Simulation summary

mercury(II) cyanamide in R-3m
functional: PET-OMAD-S (machine-learned potential)
lowest optical phonon at the zone centre (negative if imaginary): 81.46 cm⁻¹